DFT results

Crystal & Case & Theory & Remark & in-plane IR intensity per cell (x + y) [km/mol] \\
\hline
Ge(100)-(2×1), with one H on each dimer atom & band of the rock of CH2 bonded to C and N (mixed with the rock of CH3 bonded to C; one mode per cell) at the reacting site after the step Ge-H* + Hf(NEtMe)4 → Ge-NEtMe* + HfH(NEtMe)3, 1.3 nm² cell & GGA-PBEsol & not checked against measurements; the product may have lower forms; rough, from few k-points & 2.2 \\